Computed values

According to r²SCAN, CsCuGeS4 (space group No. 136) has a B_0 of 14 GPa.

At the r2SCAN+rVV10 level, Nb2SeS2 (space group No. 1) shows a calculated density of 5.71 g/cm³, an energy relative to competing phases of 58 meV/atom and a cohesive energy (E_coh) of 5.68 eV/atom.

At the r²SCAN level, CeTiGe2 (space group No. 123) shows a ΔE_f of -0.62 eV/atom.

At the r²SCAN level, V2ZnSi3 (space group No. 123) shows a maximum local magnetic moment of 1.47 Bohr magnetons, a volume magnetization μ_0M of 0.00 T, a modulus of the electron spin polarization P(E_F) of 0.00 % and a FM stabilisation energy against the most favourable competing order of -74 meV per magnetic atom.

At the r2SCAN+U+rVV10 level, TiCO3 (space group R-3c) shows a calculated density of 3.48 g/cm³ and an energy relative to competing phases of 376 meV/atom.

At the r2SCAN+rVV10 level, the (11-20) surface of BiCuSe2 (space group P3m1) shows a surface energy per unit area of 0.48 J/m².

According to r²SCAN, In3Ti2N5 (space group No. 143) has a calculated density of 6.21 g/cm³ and an energy relative to competing phases of 72 meV/atom.

According to HSE, TlOsO3 (space group No. 148) has a calculated minimum vertical gap between the valence and conduction bands of 2.03 eV.

At the r2SCAN+U level, Li4Ni3Pd3Nb2O16 (space group P1) shows a ΔE_f of -1.72 eV/atom.

At the r2SCAN+rVV10 level, MnVSe3F (space group No. 166) shows a ΔE_f of -1.29 eV/atom.

According to r²SCAN, BaMgTaN3 (space group P21/c) (no spin) has a ΔE_f of -1.29 eV/atom.

According to r²SCAN, SrCoSb2S5 (space group P21/c) has a ΔE_f of -0.81 eV/atom.

According to r2SCAN+rVV10, La3MoS6 (space group No. 14) has a calculated density of 5.12 g/cm³, an energy relative to competing phases of 128 meV/atom and a cohesive energy (E_coh) of 5.72 eV/atom.

According to r²SCAN, Mn2Ga6P (space group No. 156) has a ΔE_f of -0.08 eV/atom.

According to r²SCAN, a (01-13) slab of Ta2WC3 (space group No. 164) has a surface energy per unit area of 1.80 J/m².

At the r2SCAN+U level, Mn5O8 (space group No. 12) shows a ΔE_f of -1.98 eV/atom.